Computed values

Formula; Space group; Method; Result
RbAsClF₃; P-1, triclinic; r²SCAN + SOC; r2SCAN+SOC band gap 4.99 eV
TiPd₂Al₃; P4/mmm, tetragonal; DFT (r2SCAN); "bandwidth of hyperbolic dispersion 0.00 eV; average interband contribution to Im(ε) in the 800–2500 nm range 38"
C₁₁H₂₃N₃OS₂; P-1, triclinic; r²SCAN+rVV10; E_form -0.16 eV atom⁻¹
Tl₂Pu₂Cl₇; Cmmm, orthorhombic; hybrid DFT (HSE06); calculated bandgap E_g for a single spin orientation 4.69 eV